pristine (111) facet of Cu, ordered monolayer of the phosphonic acid C12H27O3P (R-PO(OH)2 → RPO3* + H2, R = dodecyl), areal density 4.55 nm⁻², 1-molecule supercell by r2SCAN+rVV10 on rev-vdW-DF2 geometries (remark: this kind of calculation missed its lab check; such changes were mostly too negative) → coating-induced work function change -1.16 eV
hydroxylated α-Al2O3(0001), with 15.3 bridging OH per nm², ordered monolayer of the aminosilane C8H21NSi (O-H* + R-SiMe2(NMe2) → O-SiMe2R* + HNMe2, R = butyl), 3.41 molecules per nm², 2 per cell by rev-vdW-DF2 (remark: this kind of calculation missed its lab check; such changes were mostly too negative) → work function shift ΔΦ on coating (vacuum-level step, excluding band bending) 0.42 eV
pristine (110) facet of Mo, ordered monolayer of the thiol C11H24OS (R-SH → RS* + ½ H2, R = 11-hydroxyundecyl), areal density 4.09 nm⁻², 2-molecule supercell by rev-vdW-DF2 (remark: this kind of calculation missed its lab check; such changes were mostly too negative) → coating-induced work function change -3.10 eV
pristine (0001) facet of Ru, ordered monolayer of the sulfonic acid C8H18O3S (R-SO3H → RSO3* + ½ H2, R = octyl), areal density 3.17 nm⁻², 1-molecule supercell by BEEF-vdW on rev-vdW-DF2 geometries (remark: this kind of calculation missed its lab check; such changes were mostly too negative) → coating-induced work function change -2.29 eV
β-Si3N4(0001) with 6.0 OH and 6.0 NH per nm², ordered monolayer of the silanetriol C6H8O3Si (O-H* + R-Si(OH)3 → O-Si(OH)2R* + H2O, R = phenyl), 4 molecules per nm², 2 per cell by rev-vdW-DF2 (remark: this kind of calculation missed its lab check; such changes were mostly too negative; the silanes aren't cross-linked) → work function shift ΔΦ on coating (vacuum-level step, excluding band bending) -2.53 eV
hydroxylated α-quartz SiO2(0001) (9.7 geminal silanols/nm²), ordered monolayer of the silanetriol C12H28O3Si (O-H* + R-Si(OH)3 → O-Si(OH)2R* + H2O, R = dodecyl), areal density 3.25 nm⁻², 2-molecule supercell by r2SCAN+rVV10 on rev-vdW-DF2 geometries (remark: this kind of calculation missed its lab check; such changes were mostly too negative; the silanes aren't cross-linked) → work function shift ΔΦ on coating (vacuum-level step, excluding band bending) 0.33 eV
bare monoclinic HfO2(-111), ordered monolayer of the amine C8H19N (R-NH2 → RNH2*, R = octyl), 4.58 molecules per nm², 2 per cell by r2SCAN+rVV10 on rev-vdW-DF2 geometries (remark: this kind of calculation missed its lab check; such changes were mostly too negative) → work function shift ΔΦ on coating (vacuum-level step, excluding band bending) -2.74 eV
bare anatase TiO2(101), ordered monolayer of the thiol C12H23F3S (R-SH → RS* + H*, R = 12,12,12-trifluorododecyl, H* on a surface anion), 3.88 molecules per nm², 3 per cell by BEEF-vdW on rev-vdW-DF2 geometries (remark: this kind of calculation missed its lab check; such changes were mostly too negative; protons moved, so the layer isn't quite the equation's product) → work function shift ΔΦ on coating (vacuum-level step, excluding band bending) 0.32 eV
bare monoclinic WO3(001) substrate, ordered monolayer of the carboxylic acid C12H24O3 (R-COOH → RCOO* + H*, R = 11-hydroxyundecyl, H* on a surface anion), areal density 1.84 nm⁻², 1-molecule supercell by optB88-vdW on rev-vdW-DF2 geometries (remark: this kind of calculation missed its lab check; such changes were mostly too negative; protons moved, so the layer isn't quite the equation's product) → work function shift ΔΦ on coating (vacuum-level step, excluding band bending) -1.26 eV
pristine (111) facet of Au, ordered monolayer of the phosphonic acid C8H19O3P (R-PO(OH)2 → RPO3H* + ½ H2, R = octyl), areal density 4.58 nm⁻², 1-molecule supercell by optB88-vdW on rev-vdW-DF2 geometries (remark: this kind of calculation missed its lab check; such changes were mostly too negative; noisy by about 0.05 eV; without the herringbone reconstruction) → coating-induced work function change -1.13 eV
pristine (110) facet of W, ordered monolayer of the alkyne C14H26 (R-C≡CH → RCC* + ½ H2, R = dodecyl), areal density 4.72 nm⁻², 1-molecule supercell by r2SCAN+rVV10 on rev-vdW-DF2 geometries (remark: this kind of calculation missed its lab check; such changes were mostly too negative) → coating-induced work function change -1.25 eV
clean (111) facet of Cu2O, ordered monolayer of the phosphonic acid C12H11O3P (R-PO(OH)2 → RPO3H* + H*, R = biphenyl-4-yl, H* on a surface anion), areal density 3.23 nm⁻², 1-molecule supercell by optB88-vdW on rev-vdW-DF2 geometries (remark: this kind of calculation missed its lab check; such changes were mostly too negative; a non-stoichiometric surface may be more stable; includes a rearrangement of the surface) → work function shift ΔΦ on coating (vacuum-level step, excluding band bending) -0.91 eV